{"formula": "TiN(111), with a full layer of O in the places of the next N, and H on one O in three", "case": "reaction O-H* + RuO4 → O* and (RuO4·H)*, 0.93 nm² cell", "xc": "RPBE//r2SCAN+rVV10", "remark": "r2SCAN+rVV10 missed its lab check on barriers", "ETS − E(separated reactants) [eV]": -2.16}
{"formula": "adsorbate-free Ge(100)-p(2×2), buckled dimers", "case": "etch step CF4(g) → CF3 (on 1 Ge) + F (on 1 Ge) (CF4 breaking its C-F bond), 1.28 nm² cell", "xc": "r2SCAN+rVV10", "fluorine-carbon distance in the transition-state geometry, for the bond that breaks [Å]": 1.97, "ω_imag at the TS, lower bound on its absolute value [cm⁻¹]": 386}
{"formula": "free-standing (110) film of 3 cation layers cut from zinc blende (F-43m) GaN", "case": "indexed on a 4.5 × 4.5 × 4.5 Å cell, bare", "xc": "one-shot HSE06 on r2SCAN+rVV10 orbitals and geometries", "remark": "not checked against measurements; the k-mesh can miss a band edge", "mean ionization potential (IP) of the top and bottom surfaces [eV]": 6.35, "mean electron affinity of the two faces [eV]": 3.97, "calculated band-gap energy (counting any surface states) [eV]": 2.38}
{"formula": "Al(CH3CH(CH2)CH3)F* → AlF* + CH3CH(CH2)CH3* on the Al-terminated Al3Ti(110) surface", "xc": "rev-vdW-DF2", "remark": "this method puts whole depositions too far uphill", "surface reaction energy ΔE, each adsorbate in its own cell [eV]": 0.62}
{"formula": "the reaction AlH(CH3)2* → Al(CH3)2* + H* on Al/Ir-terminated IrAl(110)", "xc": "optB88-vdW//rev-vdW-DF2", "remark": "the same calculation in rev-vdW-DF2 missed its lab check; it probably has a faster way to split", "apparent activation barrier, referenced to the gas-phase reactant [eV]": -2.45}
{"formula": "α-Al2O3", "sg": "R-3c, #167", "case": "Mo(Al) center", "xc": "r2SCAN", "r_min(Mo–O), charge state q = +3 [Å]": 1.83, "magnitude of the Mo displacement from its lattice site for defect charge +3 [Å]": 0.00, "r_min(Mo–O), charge state q = +2 [Å]": 1.83, "magnitude of the Mo displacement from its lattice site for defect charge +2 [Å]": 0.04, "r_min(Mo–O), charge state q = +1 [Å]": 1.96, "magnitude of the Mo displacement from its lattice site for defect charge +1 [Å]": 0.03}
{"formula": "α-cristobalite SiO2(101) with 4.9 single silanols per nm²", "case": "etch step (*O)2SiF2 + MeOH(g) → (*O)SiF2(OCH3) + *OH (MeOH breaking the Si-O back bond; once the site has reacted with 1 HF), 1.63 nm² cell", "xc": "HSE06-D3(BJ)//r2SCAN+rVV10 with a CCSD(T) cluster correction", "remark": "not checked against measurements", "initial-state adsorption energy Ead (negative for binding) [eV]": -0.78, "product energy relative to the separated reactants [eV]": -0.02}
{"formula": "gas-phase reaction Zr(nBu)Cl3 → ZrHCl3 + C4H8", "case": "C4H8: 1-butene", "xc": "transition-state theory on ωB97M-V//PBE0-D3(BJ)", "remark": "not checked against measurements; the saddle lies below the separated products", "common logarithm of the unimolecular rate coefficient in the high-pressure limit (s⁻¹), 200 °C": 0.7, "common logarithm of the unimolecular rate coefficient in the high-pressure limit (s⁻¹), 300 °C": 2.8, "common logarithm of the unimolecular rate coefficient in the high-pressure limit (s⁻¹), 400 °C": 4.3}
{"formula": "adsorbate-free Rh(111)", "case": "F atom (bonded to Ti, and to Rh of the surface; one of 3 alike) of intact adsorbed TiF4, coverage 1.01 per nm²", "xc": "r2SCAN+rVV10", "internuclear distance of the fluorine-titanium bond [Å]": 1.92, "F(adsorbate)-Rh(surface) bond distance [Å]": 2.19, "vertical distance above the highest heavy atom of the adsorbate-free surface [Å]": 2.2}
{"formula": "unsupported slab model of β-Ga2O3(010) built from 10 cation layers of the C2/m crystal", "case": "indexed on a 12.2 × 3.0 × 5.8 Å cell, with 3 HCl taken up on each face per 69 Å² cell", "xc": "r2SCAN+rVV10", "remark": "not checked against measurements; sensitive to the arrangement of H", "mean bond length of Cl bound to 1 cation (at the face with the lower vacuum level) [Å]": 2.24, "mean Bader charge of Cl bound to 1 cation (at the face with the lower vacuum level) [e]": -0.63, "average M–Cl_2c bond length at the lower-vacuum-level surface [Å]": 2.32, "average Bader charge of 2-fold cation-coordinated chlorine at the lower-vacuum-level surface [e]": -0.53, "average M–O_2c bond length at the lower-vacuum-level surface [Å]": 1.83, "average Bader charge of 2-fold cation-coordinated oxygen at the lower-vacuum-level surface [e]": -1.26}
{"formula": "4H-SiC", "case": "S(C) center, 4H polytype, hexagonal (h) C site, charge +2, no free-carrier scattering, averaged over directions", "xc": "HSE06 (partly with r2SCAN force constants) + T-matrix and Boltzmann transport", "remark": "the same calculation in r2SCAN missed its lab check on dopants that give free carriers; the defect's scattering is probably a little low", "defect concentration for a 10% reduction in lattice thermal conductivity at 300 K [per cm³]": 1.1e+19, "defect concentration for a 50% reduction in lattice thermal conductivity at 300 K [per cm³]": 2.6e+20}
{"formula": "Cu2O(100) slab with 5.6 bridge-bonded OH per nm² (native Cu oxide model)", "case": "reaction O-H* + RuO4 → O* and (RuO4·H)*, 1.43 nm² cell", "xc": "r2SCAN+rVV10", "transition-state Bader charge of the reacting H atom [e]": 0.63}
{"formula": "InGaZnO4 in the amorphous state", "case": "In atom (bonded to 5 O; to 6 O without the defect; 2.75 Å from the defect) at an O vacancy holding one H (charge -1; as H on metal; the missing O was bonded to 1 In and 3 Ga; nearest metals Ga at 2.0 Å, Ga at 2.2 Å, Ga at 2.5 Å, In at 2.5 Å and In at 2.9 Å)", "xc": "LAK on r2SCAN geometries", "remark": "such values missed their lab check, which had only other elements; a learned potential made the glass; metals trap two of the electrons, and in HSE06 such forms are almost never as stable as charge +1", "¹¹⁵In quadrupole coupling C_Q (eQV_zz/h) [MHz]": 306}
{"formula": "surface-bound SiBrI on silicon-terminated tetragonal MoSi2(112)", "xc": "r2SCAN+rVV10//rev-vdW-DF2", "remark": "the same calculation in rev-vdW-DF2 missed its lab check", "energy of formation from HBr(g), SiH4(g), HI(g) and H2(g) [eV]": -2.55}
{"formula": "the reaction CHCC* → CH* + C2* on Si-terminated CoSi2(111) precovered with 8.1 O per nm²", "case": "1.12 nm² cell", "xc": "rev-vdW-DF2", "remark": "this method missed its lab check on clean surfaces' barriers; the surface itself rearranges; the layer rearranges into a lower form than its reference; an adsorbed state may be short-lived; the layer has a lower arrangement that the search missed; the barrier may be too high, as the path starts above the reactants' lowest state; counts from the reactant's rearranged layer; the top may be too high, as its layer is in a higher form than the reactant's; the search may have missed a lower arrangement of the layer; may include a further rebuilding of the surface", "forward activation barrier from the adsorbed reactant [eV]": 1.96, "reverse barrier referenced to the products adsorbed separately [eV]": 0.61}
{"formula": "an O vacancy in amorphous In-Zn oxide (In:Zn = 2:1)", "case": "168-atom sample no. 4", "xc": "HISS", "remark": "a learned potential made the glass; not checked against measurements", "E_CBM − ε(+2/0), each charge state in its own ground-state site [eV]": -0.47}
{"formula": "(211) surface of antipolar orthorhombic (Pbca) HfO2", "case": "long axis a, with water at a chemical potential of -1.0 eV from a free molecule's energy at 0 K, lowest termination found", "xc": "r2SCAN+rVV10", "remark": "this method missed its lab check", "surface energy [J/m²]": 1.18}
{"formula": "clean Cu(111) vs. amorphous HfO2 with 6.7 OH/nm²", "case": "initial uptake of HfCl4 after the inhibitor trimethoxy(propyl)silane (100 Pa; a layer with a one-molecule gap in each cell wherever it stays), precursor at 10 Pa", "xc": "transition-state theory on optB88-vdW//r2SCAN+rVV10 (no better than guessing on published processes)", "remark": "r2SCAN+rVV10 missed its lab check on sticking probabilities; first steps on ideal surfaces, not a film's selectivity; one patch of a glass that a learned potential made; the limits are for a further step that takes 1 s or no time; this approach missed its lab check on selectivity", "lower bound on log10(r_uptake on Cu(111) / r_uptake on HfO2) at 150 °C": -8.1, "upper end of the range of log10(rate on Cu(111) / rate on HfO2) for uptake at 150 °C": 0.0}
{"formula": "bond scission of adsorbed WO2Cl that gives WOCl* and O* on tungsten (110)", "xc": "optB88-vdW//rev-vdW-DF2", "remark": "this method puts whole depositions too far uphill", "surface reaction energy ΔE, each adsorbate in its own cell [eV]": -0.87}
{"formula": "the reaction CH3C(CH3)N* → CH3C(CH2)N* + H* on Mo(321)", "xc": "optB88-vdW//rev-vdW-DF2", "remark": "not checked against measurements", "surface reaction energy ΔE, each adsorbate in its own cell [eV]": -0.68}
{"formula": "polar orthorhombic (Pca21) ZrO2 with Sr on 3.12% of the cation sites and compensating vacancies on 1.56% of the O sites", "case": "(111) film at 0% biaxial strain, one quasi-random Zr31SrO63 cell, uniform polarization reversal through the tetragonal structure", "xc": "HSE06 on r2SCAN+rVV10 geometries", "calculated band-gap energy (at the transition state) [eV]": 5.30}
{"formula": "the reaction CH3CH* → CH3* + CH* on Ru(10-15)", "xc": "harmonic transition-state theory on r2SCAN+rVV10//rev-vdW-DF2", "remark": "the same calculation in rev-vdW-DF2 missed its lab check on barriers", "log10 of the forward rate coefficient in s⁻¹ at 200 °C": 3.6, "log10 of the forward rate coefficient in s⁻¹ at 300 °C": 5.2, "log10 of the forward rate coefficient in s⁻¹ at 400 °C": 6.4, "lg(k_rev/s⁻¹) at 300 °C, site-normalised, unit coverages": -2.2}
{"formula": "F-covered Si(100)-p(2×1) with all dimers doubly occupied (one F per dimer Si)", "case": "Ga atom (in C2H6Ga; bonded to 2 C, and to Si of the surface) of reacted GaMe3 (split into C2H6Ga (on Si) and CH3 (on Si)), coverage 0.85 per nm²", "xc": "HSE06 ΔSCF on r2SCAN+rVV10 geometries", "remark": "not checked against measurements; other products may be lower", "ΔBE(Ga 2p3/2) relative to Ga bonded to 3 C in GaMe3(g) [eV]": -0.30}
{"formula": "rhombohedral Pb2ZrTiO6", "sg": "R3m, #160", "case": "Mo(Pb) center, on the 3a site with 9 O neighbours at a mean 2.77 Å", "xc": "DD-RSH-CAM", "remark": "a lower state may be missing; a further charge may be stable", "max. stable charge state q [e]": 4}